Simulation summary

HSE06 run on CuMg2AlTe4 in Pc finished: computed least direct gap = 2.59 eV
r2SCAN run on Fe6GeAs in P-6m2 finished: bulk modulus = 138 GPa
r2SCAN+rVV10 run on orthorhombic Cs4Mg3Cd3Te8 in I222, No. 23, (001) slab finished: ionization potential = 3.28 eV
r2SCAN run on tetragonal BaPt4Si2 in P4/mmm, No. 123 finished: bulk modulus = 100 GPa